Calculated properties

According to DD-PBE0 on HSE06 geometries, the As_Ga-Sn_Ga complex in ZB gallium(III) arsenide (charge 0, spin 1/2, about Cs symmetry, nucleus: As with 4 Ga at 2.44 to 2.45 Å, 5.56 Å from the atom with the most spin) (remark: the isotropic part lacks core polarization) has a ⁷⁵As isotropic hfcc of 51.6 MHz and a b(⁷⁵As) (anisotropic hf term, A∥ = a + 2b) of 4.19 MHz.